Relaxed structures from a DFT study of F on O's site next to Nb on Hf's site in HfO2 (P21/c); on the O site with 3 Hf at a mean 2.08 Å

They can include metastable forms, forms that only their symmetry keeps from distorting, and reference structures, such as a clean host or a free molecule. Many lattices were held, and may come from another functional. Learned potentials proposed many of the starting structures, and made any amorphous part.

A supercell with the defect (1 F, 47 Hf, 1 Nb and 95 O atoms, charge -1, net moment 1 μB), relaxed in HSE06:
144
Lattice="-4.2489 10.3633 -5.2169 4.2489 10.3633 5.2169 11.0918 -5.1816 -5.2374" pbc="T T T"
Nb 7.581 5.44 -8.812
O 5.892 6.555 -7.793
O 6.62 3.786 -7.715
O 6.684 9.079 -7.729
O 8.5 11.251 -7.061
O 8.474 0.862 -7.041
O 3.29 5.996 -6.991
O 8.446 6.046 -7.002
Hf 5.091 4.958 -6.752
Hf 5.089 10.127 -6.767
Hf 7.292 2.366 -6.316
Hf 2.188 7.548 -6.307
Hf 7.277 7.552 -6.348
O 9.05 -1.72 -6.028
O 3.89 3.445 -5.996
O 9.015 3.453 -6.035
O -1.202 8.644 -6.032
O 3.903 8.634 -6.024
O 9.019 8.649 -6.04
O 10.891 -3.897 -5.395
O 10.852 6.432 -5.357
O 10.847 11.599 -5.35
O 5.737 1.248 -5.343
O 10.851 1.245 -5.347
O 0.623 6.44 -5.336
O 5.731 6.428 -5.278
O 0.629 11.642 -5.341
O 5.737 11.623 -5.349
O 6.222 3.916 -5.099
O 1.097 9.124 -5.112
O 6.212 9.109 -5.123
F -2.052 12.069 -4.461
O 8.054 1.712 -4.426
O 2.925 6.917 -4.406
O 8.048 6.9 -4.428
O 2.925 12.094 -4.424
O 8.057 12.067 -4.447
Hf 9.755 7.976 -4.158
Hf 9.776 13.196 -4.151
Hf 9.866 -2.443 -4.123
Hf 4.647 2.804 -4.141
Hf 9.762 2.81 -4.15
Hf -0.499 8.03 -4.129
Hf 4.657 7.983 -4.146
Hf -0.347 13.238 -4.132
Hf 4.652 13.172 -4.146
Hf 6.906 0.194 -3.705
Hf 11.991 0.212 -3.716
Hf 1.75 5.418 -3.707
Hf 6.872 5.404 -3.701
Hf 11.988 5.391 -3.711
Hf 1.759 10.577 -3.699
Hf 6.88 10.583 -3.716
Hf 11.979 10.575 -3.717
Hf 6.883 15.764 -3.693
O 8.617 -0.888 -3.423
O 3.465 4.31 -3.407
O 8.59 4.31 -3.421
O -1.638 9.524 -3.418
O 3.477 9.502 -3.425
O 8.589 9.483 -3.425
O 8.548 14.635 -3.391
O 3.479 14.687 -3.427
O 5.321 1.326 -2.733
O 10.429 1.344 -2.741
O 0.187 6.53 -2.725
O 5.299 6.517 -2.707
O 10.427 6.508 -2.74
O 0.19 11.733 -2.733
O 5.306 11.689 -2.743
O 10.416 11.674 -2.746
O 5.287 16.885 -2.74
O 5.789 -1.337 -2.505
O 0.671 3.849 -2.514
O 5.776 3.847 -2.496
O 10.9 3.853 -2.512
O 0.679 9.044 -2.498
O 5.785 9.024 -2.511
O 10.905 9.019 -2.513
O 0.696 14.232 -2.504
O 5.764 14.195 -2.504
O 2.504 0.889 -1.804
O 7.625 0.865 -1.819
O 2.492 6.052 -1.812
O 7.618 6.057 -1.811
O 12.748 6.061 -1.841
O 2.499 11.236 -1.817
O 7.615 11.232 -1.825
O 2.504 16.424 -1.808
Hf -0.934 10.146 -1.555
Hf 4.218 -0.21 -1.533
Hf -0.909 4.965 -1.519
Hf 4.209 4.975 -1.537
Hf 9.341 4.974 -1.537
Hf 4.219 10.15 -1.543
Hf 9.34 10.145 -1.548
Hf -0.901 15.326 -1.519
Hf 4.222 15.338 -1.534
Hf 1.306 2.408 -1.158
Hf 6.46 2.367 -1.111
Hf 11.554 2.374 -1.098
Hf 1.316 7.564 -1.088
Hf 6.443 7.563 -1.094
Hf 11.591 7.552 -1.085
Hf 1.323 12.732 -1.082
Hf 6.446 12.738 -1.093
Hf 1.31 17.943 -1.07
O 3.053 3.456 -0.785
O 8.163 3.461 -0.82
O 13.233 3.496 -0.806
O 3.043 8.647 -0.813
O 8.159 8.651 -0.813
O 3.039 13.827 -0.815
O 4.877 6.444 -0.113
O 9.992 6.448 -0.128
O 4.872 11.619 -0.131
O 0.307 3.914 0.096
O 5.38 3.949 0.111
O 10.459 3.93 0.102
O 0.237 9.097 0.112
O 5.354 9.112 0.097
O 10.48 9.104 0.098
O 0.244 14.277 0.107
O 5.346 14.293 0.106
O 0.216 19.425 0.067
O 2.078 6.896 0.788
O 7.187 6.926 0.794
O 12.326 6.864 0.777
O 2.073 12.074 0.786
O 7.176 12.078 0.802
O 2.06 17.265 0.804
Hf 3.784 7.993 1.075
Hf 8.915 7.997 1.07
Hf 3.779 13.174 1.06
Hf 6.032 5.438 1.533
Hf 6.01 10.574 1.514
O 2.623 4.279 1.802
O 2.615 9.486 1.813
O 7.731 9.501 1.8
O 2.614 14.673 1.802
O 4.44 6.531 2.495
O 4.454 11.712 2.471
O 4.932 9.041 2.701
Hf 3.372 10.138 3.713

A supercell with the defect (1 F, 47 Hf, 1 Nb and 95 O atoms, charge -1, net moment 3 μB), relaxed in HSE06:
144
Lattice="-4.2489 10.3633 -5.2169 4.2489 10.3633 5.2169 11.0918 -5.1816 -5.2374" pbc="T T T"
Hf 7.68 5.319 -8.89
O 6.157 6.509 -7.952
O 6.662 3.854 -7.748
O 6.646 9.019 -7.735
O 8.462 6.044 -7.054
O 8.467 0.849 -7.034
O 3.357 6.046 -7.018
O 8.463 11.243 -7.02
Hf 5.09 10.146 -6.766
Hf 5.067 4.968 -6.748
Hf 7.314 2.372 -6.31
Hf 2.185 7.573 -6.307
Hf 7.304 7.554 -6.308
O 9.032 3.444 -6.068
O 9.046 -1.737 -6.044
O 3.92 3.436 -6.049
O -1.19 8.621 -6.033
O 3.916 8.639 -6.039
O 9.009 8.639 -6.018
O 10.845 1.252 -5.361
O 0.668 11.623 -5.362
O 10.916 -3.947 -5.325
O 5.74 1.25 -5.341
O 0.627 6.445 -5.338
O 5.73 6.435 -5.34
O 10.831 6.44 -5.315
O 5.752 11.607 -5.346
O 10.849 11.608 -5.346
O 6.225 3.926 -5.149
O 1.099 9.12 -5.11
O 6.217 9.103 -5.115
O 2.971 12.074 -4.452
O 8.045 1.726 -4.434
O 2.918 6.935 -4.415
O 8.037 6.904 -4.426
O 8.037 12.088 -4.42
F -2.23 12.152 -4.336
Hf 9.778 -2.376 -4.157
Hf 9.768 2.814 -4.168
Hf 9.749 13.149 -4.163
Hf 4.655 13.171 -4.155
Hf 4.65 2.812 -4.147
Hf -0.458 7.992 -4.143
Hf 4.642 8.003 -4.136
Hf 9.761 7.985 -4.141
Hf 6.872 0.209 -3.708
Hf 12 0.222 -3.703
Hf 1.773 5.406 -3.712
Hf 6.863 5.391 -3.707
Hf 11.988 5.399 -3.708
Hf 1.734 10.638 -3.696
Hf 6.869 10.574 -3.7
Hf 11.975 10.574 -3.715
Hf 6.874 15.759 -3.702
O 3.509 4.371 -3.492
O -1.632 9.545 -3.462
O 8.601 -0.876 -3.446
O 8.602 4.326 -3.449
O 3.47 9.501 -3.419
O 8.592 9.5 -3.417
O 3.499 14.678 -3.425
O 8.604 14.681 -3.427
O 5.304 1.325 -2.745
O 10.411 1.344 -2.741
O 0.182 6.502 -2.733
O 5.312 6.523 -2.726
O 10.43 6.521 -2.721
O 5.32 11.704 -2.735
O 10.417 11.705 -2.733
O 5.315 16.885 -2.732
O 5.795 3.829 -2.572
O 0.23 11.627 -2.63
O 5.785 -1.332 -2.505
O 0.661 3.844 -2.533
O 10.905 3.851 -2.522
O 0.66 9 -2.51
O 5.787 9.03 -2.504
O 10.898 9.03 -2.498
O 5.803 14.211 -2.505
O 0.745 14.263 -2.421
O 7.631 0.851 -1.846
O 2.487 6.037 -1.804
O 7.616 6.04 -1.818
O 12.74 6.054 -1.818
O 7.609 11.223 -1.801
O 2.554 11.278 -1.827
O 2.519 16.429 -1.813
O 2.441 0.798 -1.742
Hf 4.221 -0.201 -1.516
Hf -0.897 4.974 -1.538
Hf 4.226 4.955 -1.531
Hf 9.335 4.964 -1.545
Hf 4.213 10.15 -1.541
Hf 9.328 10.143 -1.53
Hf -0.87 10.184 -1.543
Hf -0.902 15.306 -1.538
Hf 4.216 15.329 -1.545
Hf 1.304 2.407 -1.173
Hf 6.458 2.369 -1.117
Hf 11.541 2.376 -1.106
O 3.062 3.341 -1.063
Hf 6.434 7.543 -1.084
Hf 1.324 7.556 -1.093
Hf 11.556 7.555 -1.092
Hf 1.304 12.733 -1.104
Hf 6.435 12.737 -1.09
Hf 1.334 17.905 -1.091
O 8.231 3.413 -0.859
O 13.269 3.459 -0.823
O 8.16 8.634 -0.813
O 3.038 8.651 -0.81
O 3.048 13.828 -0.811
O 9.992 6.435 -0.12
O 4.855 6.474 -0.113
O 4.876 11.62 -0.12
O 5.616 4.002 -0.038
O 0.274 3.909 0.091
O 10.487 3.933 0.103
O 0.242 9.118 0.104
O 5.355 9.115 0.111
O 10.469 9.098 0.103
O 0.224 14.276 0.138
O 5.358 14.295 0.095
O 0.23 19.448 0.113
O 2.047 6.934 0.808
O 7.175 6.907 0.798
O 12.31 6.897 0.789
O 2.067 12.077 0.793
O 7.163 12.102 0.828
O 2.058 17.275 0.815
Nb 3.924 3.095 0.874
Hf 3.772 13.174 1.047
Hf 3.788 7.981 1.077
Hf 8.885 7.984 1.077
Hf 5.977 5.372 1.52
Hf 6.007 10.567 1.527
O 2.578 4.363 1.841
O 2.62 9.505 1.81
O 7.733 9.512 1.793
O 2.604 14.677 1.797
O 4.431 6.529 2.503
O 4.435 11.71 2.487
O 4.919 9.027 2.721
Hf 3.358 10.138 3.693
